At the RPBE//rev-vdW-DF2 level, the elementary step CH₂CHCH₂* + * → CH₂CHCH* + H* on CoSi₂(111) with Si termination (remark: not checked against measurements) shows a reaction energy (each species adsorbed separately) of 0.02 eV.
According to RPBE//rev-vdW-DF2, the reaction WO2Cl* → WO2* + Cl* on W(110) (remark: this method puts whole depositions too far uphill) has a reaction energy (each species adsorbed separately) of -0.43 eV.